DFT results

compound  symmetry  method  D_calc [g cm⁻³]  signed distance to the hull of all other phases (positive above) [meV/atom]  density of states at the Fermi level [per eV per atom]
SrTi2N3  Immm, #71  DFT-r2SCAN  4.96  45  0.36